{"compound": "LiS2Sb", "space_group": "P-3m1", "method": "PET-MAD-S 1.6+D3(BJ) (machine-learned potential)", "bulk elastic modulus [GPa]": 48}
{"compound": "O6Pb2SbV", "space_group": "Pmm2", "system": "-0.5% axial strain in the [010] direction", "method": "PBEsol", "unit-cell edge length a [angstrom]": 4.053, "b [angstrom]": 7.942, "unit cell dimension c [angstrom]": 4.101, "mass per unit volume [g/cm3]": 8.593, "mean nearest-neighbour distance [angstrom]": 2.037, "minimum distance from O to its nearest neighbors [angstrom]": 1.760}
{"compound": "ordered InTe0.25Se0.25S0.5", "space_group": "P3m1", "method": "PBE+D3", "remark": "doubtful: the gap is so narrow that the bands may be inverted", "directionally averaged hole effective mass (harmonic mean) [m_0]": 0.180}
{"compound": "Cr3GeO8", "space_group": "Pmmm", "method": "PET-OMat-S (machine-learned potential)", "frequency of the lowest Γ-point optical mode (negative values denote imaginary frequencies) [1/cm]": 113.1}